crystal  space group  system  theory  remark  surface energy σ [J/m²]
Zn2HgSe3 (010)  Cc  12.3 Å thick layer  GGA-PBEsol  -  0.30
RbO2F2  C2/m  (010) surface, 6.6 Å film  r²SCAN  doubtful: it includes the strain energy of another functional's geometry  0.06
GaFe3Ta2 (10-10)  P63/mmc  4.2 Å thick layer  r²SCAN  -  2.96
IrFeTi2 (110)  Fm-3m  8.5 Å thick layer  r²SCAN  doubtful  2.30
MgBiO3  R-3  (11-20) surface, 8.4 Å film  MS0  doubtful: it includes the strain energy of another functional's geometry  0.88
Y8Ag2Ga  C2/m  (100) surface, 8.4 Å film  SCAN+rVV10  doubtful: it includes the strain energy of another functional's geometry  1.36
Rh2W (101)  I41/amd  7.6 Å thick layer  r²SCAN  -  3.17
MgZrPd2  P4/mmm  (110) surface, 9.1 Å film  PET-OMAD-S (machine-learned potential)  -  1.30
Al3GaLa (100)  I4mm  10.6 Å thick layer  HSE  doubtful: it includes the strain energy of another functional's geometry  0.95
Cu4NiIr (110)  P4/mmm  9.2 Å thick layer  SevenNet-l3i5 (machine-learned potential)  -  1.91
CdAg2SiS3Se (010)  Cm  15.7 Å thick layer  HSE  -  0.34
Ir4LaGe6 (001)  I-42m  13.4 Å thick layer  GGA-PBEsol  -  1.31
NpSe  Fm-3m  (110) surface, 8.0 Å film  LDA  doubtful: it includes the strain energy of another functional's geometry  1.46
MnFe2Ni  P4mm  (110) surface, 5.2 Å film  MEAM (force field)  -  2.06
Cd2Gd (11-20)  P6/mmm  4.9 Å thick layer  r²SCAN  -  0.99
Ir5RhAl6  Cmmm  (010) surface, 19.0 Å film  HISS  doubtful: it includes the strain energy of another functional's geometry  2.17
Mg2RaS3 (010)  Immm  5.2 Å thick layer  r²SCAN  -  0.42
ZnK4Sb2 (11-20)  R-3m  5.9 Å thick layer  r2SCAN+rVV10  -  0.28
InTi2N (10-10)  P63/mmc  13.2 Å thick layer  r2SCAN+SOC  doubtful: it includes the strain energy of another functional's geometry  2.28
AlCuBaSi2 (100)  I-4m2  4.3 Å thick layer  r²SCAN  -  0.82
AlAg (100)  P4/mmm  10.0 Å thick layer  vdW-DF  doubtful: it includes the strain energy of another functional's geometry  0.80
AgNi2Co3 (11-20)  P-6m2  7.6 Å thick layer  PET-OMat-S (machine-learned potential)  -  1.78
SnGaAu3 (100)  P21/m  10.9 Å thick layer  GAM  doubtful: it includes the strain energy of another functional's geometry  0.05
YPt2GaGe  P4/nmm  (100) surface, 6.2 Å film  HSE  doubtful: it includes the strain energy of another functional's geometry  1.32
Au2PdMg4 (0001)  R-3m  14.6 Å thick layer  r2SCAN+SOC  -  0.87
LaFeSi3  I4mm  (100) surface, 8.3 Å film  GGA-PBEsol  -  1.53
In3Te (11-20)  R-3m  8.2 Å thick layer  r2SCAN+SOC  -  0.32
HfBe2 (11-20)  P6/mmm  7.5 Å thick layer  r²SCAN  -  2.75
Ti3Cu4Ge2  P-62m  (10-10) surface, 5.3 Å film  r²SCAN  -  2.10
SnTaTi2 (110)  P4/mmm  4.8 Å thick layer  r²SCAN  -  1.72
NiPtRhW (100)  I-4m2  7.6 Å thick layer  r²SCAN  -  2.90
ZnTiZr4 (110)  P4/mmm  4.4 Å thick layer  r²SCAN  -  1.51